Simulation summary

GGA-PBE predicts that hexagonal holmium rhodium nickel silicide (HoRh₃Ni₃Si₄) in #187 has a heat of formation of -0.9 eV per atom.

MACE-MPA-0 (machine-learned potential) predicts that trigonal SnSiO₄ in #164 has a heat of formation of -2.0 eV per atom.